DFT results

Q: What does DFT (r2SCAN) give for a neutral magnesium-on-mercury antisite defect ($\mathrm{Mg_{Hg}}$) (site 2 of 2) in HgCdMgTe$_3$ (P$\bar{4}$m2) (24-atom cell)?
A: The mean radial shift ⟨Δr⟩ of the defect's first neighbours (negative if inward) is -0.045 Å and the maximum displacement of a host atom from its unrelaxed position is 0.046 Å.

Q: What does DFT (PBEsol) give for a neutral hydrogen vacancy defect ($\mathrm{v_{H}}$) (site 1 of 2) in Li$_3$H$_3$N$_2$ (Pm) (32-atom cell)?
A: The mean radial shift ⟨Δr⟩ of the defect's first neighbours (negative if inward) is 0.025 Å and the maximum displacement of a host atom from its unrelaxed position is 0.184 Å.

Q: What does DFT (r2SCAN) give for a neutral arsenic vacancy defect ($\mathrm{v_{As}}$) (site 1 of 4) in Al$_3$In$_4$As$_4$Sb$_3$ (R3m) (42-atom cell)?
A: The mean radial shift ⟨Δr⟩ of the defect's first neighbours (negative if inward) is -0.427 Å and the maximum displacement of a host atom from its unrelaxed position is 1.025 Å.

Task: estimate the DFT (r2SCAN) result for a neutral gallium vacancy defect ($\mathrm{v_{Ga}}$) in GaAuCa$_2$ (P4/mmm) (32-atom cell).
Answer: mean radial shift ⟨Δr⟩ of the defect's first neighbours (negative if inward) 0.005 Å and maximum displacement of a host atom from its unrelaxed position 0.023 Å